Compound & Space group & Theory & Remark & ΔHf [eV/atom] \\
\hline
Ag2Hf3La2O10 & I4/mmm, tetragonal & r2SCAN+rVV10 & doubtful: it includes the strain energy of another functional's geometry & -3.16 \\
PSbSr3 & Pmm2, orthorhombic & PET-OMAD-S (machine-learned potential) & - & -0.86 \\